1. CdZnTe2 (space group I-42d): DD-r²SCANH with spin-orbit coupling calculated band gap 1.78 eV
2. IrVO5 (space group C2/c), double counting: following, kelvin: 600, wavelength: 365: r²SCAN+DMFT at 600 K with no U on the anions, paramagnetic, from the conductivity under 0.5 eV plasma energy of the conductivity under 0.5 eV by DMFT 3.04 eV
3. barium strontium thorium telluride Ba$_{2}$SrThTe$_{7}$ (space group Imm2), (100) facet: r²SCAN+rVV10 surface energy 0.43 J/m2
4. La2Te (space group I4/mmm): r2SCAN mean ε2 of the transitions between bands from 800 to 2500 nm 34.3, mean absorption of a small sphere in water from 700 to 1350 nm 5.5 μm² per μm³, mean absorption of a small sphere in water from 400 to 700 nm 32.4 μm² per μm³
5. aluminum vanadium oxide Al$_{2}$VO$_{5}$ (space group Cmcm): HSE06 calculated least direct gap 2.27 eV
6. Ni4Rh (space group I4/m): r2SCAN energy of formation 0.00 eV/atom
7. intermetallic AcHgIn (space group C2/m): r2SCAN energy of formation -0.61 eV/atom
8. intermetallic TiMo$_{3}$ (space group Immm), (103) facet: r2SCAN work function 3.81 eV
9. lithium zinc fluoride Li$_{2}$ZnF$_{4}$ (space group Imma): HSE06 calculated least direct gap 7.52 eV
10. hafnium chromium boride HfCrB$_{4}$ (space group Cmmm), (021) facet: r2SCAN surface energy 2.87 J/m2
11. Ag$_{2}$ZnSiSe$_{3}$S (space group Cm), (001) facet: r2SCAN (remark: may be polar) surface energy 1.01 J/m2
12. Cu2Al2Te3Se (space group C2): r²SCAN+rVV10 with independent particles and HSE06's gap, where absorption reaches 1 per μm photon energy at which absorption reaches 1 per μm 2.20 eV
13. Zn2SiTe4 (space group I-4), (101) surface: r2SCAN (remark: may be polar) surface energy 0.44 J/m2
14. Ti4NiBi2 (space group I4/mcm): r²SCAN, for the best-conducting or the mean polarisation energy of the lowest plasmon for the best-conducting or the mean polarisation 16.74 eV
15. Ca2TeSe (space group R3m): DD-RSH-CAM with spin-orbit coupling calculated band gap 4.06 eV
16. β-Si3N4 (space group P63/m), temperature: 300: r2SCAN lattice thermal conductivity along c at 300 K by the Boltzmann equation in r2SCAN 316.72 W/(m K); vs lab value: thermal conductivity = 180 W/(m K) (β, single crystal, along c, single grain within a sintered ceramic, thermoreflectance microscopy)
17. ordered Zr$_{0.5}$Ti$_{0.5}$N (space group R$\bar{3}$m): isotropic Eliashberg theory in PBEsol superconducting temperature by isotropic Eliashberg theory 8.5 K
18. La4HgTe3 (space group Cmmm): anisotropic Eliashberg theory in r²SCAN superconducting temperature by anisotropic Eliashberg theory in r2SCAN 0.0 K
19. intermetallic Mg$_{2}$ZrCu (space group I4/mmm): r2SCAN bulk modulus 72 GPa
20. lutetium hafnate (Lu$_{2}$Hf$_{2}$O$_{7}$) (space group C2/m): r²SCAN0 electronic permittivity 3.20, lowest optical vibration at Γ 63 cm⁻¹, highest vibration at Γ, with the longitudinal shift 967 cm⁻¹
21. ordered GeTe$_{0.5}$Se$_{0.5}$ (space group R3m), temperature: 900, bands: hse06, doping: 19: Boltzmann transport at a constant relaxation time (r²SCAN's bands fitted to HSE06's, with spin-orbit coupling) Seebeck coefficient with 10¹⁹ electrons per cm³ at 900 K from the bands alone -375 μV/K, conductivity mass with 10¹⁹ electrons per cm³ at 900 K 0.23 mₑ, complexity factor with 10¹⁹ electrons per cm³ at 900 K 5.7, peak power factor with electrons at 900 K for 10 fs 166.1 μW/(cm K²), peak power factor with electrons at 900 K for 10 fs along the best axis 177.1 μW/(cm K²), ratio of the best axis's peak power factor with electrons at 900 K to the worst axis's at that doping 1.2
22. mercury gallium selenide HgGa$_{2}$Se$_{3}$ (space group Pmma), temperature: 300, grain: 20: Boltzmann equation in r²SCAN mean lattice thermal conductivity at 300 K by the Boltzmann equation in r2SCAN 0.85 W/(m K), lattice thermal conductivity in its worst direction at 300 K by the Boltzmann equation in r2SCAN 0.49 W/(m K), ratio of the best direction's lattice thermal conductivity to the worst's at 300 K by the Boltzmann equation in r2SCAN 2.67, mean width of the phonons, as a share of their frequency, at 300 K by the Boltzmann equation in r2SCAN 5.30 %, share of the lattice thermal conductivity that is tunnelling between modes at 300 K by the Boltzmann equation in r2SCAN 15.00 %, mean lattice thermal conductivity in r2SCAN at 300 K in grains of 20 nm 0.66 W/(m K)
23. hafnium silicide Hf$_{3}$Si$_{2}$ (space group P4/mbm), element: Hf: r²SCAN, with a core hole mean Hf 4f7/2 binding energy with a core hole 13.80 eV, range of the Hf 4f7/2 binding energies over the sites 0.28 eV
24. calcium manganese oxide Ca$_{3}$Mn$_{2}$O$_{7}$ (space group Cmc2$_{1}$): r²SCAN+U energy of formation -2.68 eV/atom